1. gas-phase ligand exchange Ti(CH3)2Cp2 + AlCl3 → Ti(CH3)Cp2Cl + Al(CH3)Cl2: ωB97X-D3(BJ) Ti-Cl distance (new bond in the first product) 2.32 Å, Ti-Cl Mayer bond order (new bond in the first product) 1.06, Hirshfeld charge on the Ti in the first product 0.32 e, Al-C distance (new bond in the second product) 1.93 Å, Al-C Mayer bond order (new bond in the second product) 1.13, Hirshfeld charge on the Al in the second product 0.56 e
2. a-InGaZnO4 (cooling rate 270 K/ps), O atom (bonded to 1 In, 1 Ga and 2 Zn; 2.81 Å from the defect) at two interstitial H from a split H2 (charge 0; as one H on metal and a hydroxyl; the metals nearest to either H are Zn at 1.7 Å, In at 2.1 Å, Zn at 2.5 Å, Zn at 2.5 Å and In at 2.7 Å): LAK on r²SCAN geometries (remark: such values missed their lab check; a learned potential made the glass) quadrupole coupling C_Q of ¹⁷O 5.15 MHz
3. cubic gallium arsenide, Ga-on-As antisite paired with an As monovacancy, charge state +2, total spin 1/2, point group approx. Cs: PBEsol on HSE06 geometries (remark: probably depends on the cell's size) net spin on all the As atoms 0.50 electrons, net spin on all the Ga atoms 0.50 electrons
4. amorphous InGaO_x (In/Ga = 1/1), In atom (bonded to 6 O at 2.15 to 2.34 Å), defect-free, melt-quenched sample 6: HSE06 on r²SCAN geometries (remark: such values missed their lab check, which had only other elements; a learned potential made the glass; the sign means little, as η is near 1) quadrupole coupling C_Q of ¹¹⁵In 165 MHz